compound & symmetry & case & theory & result \\
\hline
InGaPSb & Pmm2 & +2.4% biaxial strain in the (100) plane & DFT-PBEsol & lattice parameter along the a axis 4.120 angstrom; cell length b 4.355 angstrom; cell parameter along the c axis 6.176 angstrom; mass density 5.054 g/cm3; average nearest-neighbour interatomic distance 2.543 angstrom; d$_{min}$(Sb–first shell) 2.661 angstrom \\
LaY2GaO6 & P3m1 & - & DFT-r2SCAN & volume 13.3 A^3/atom \\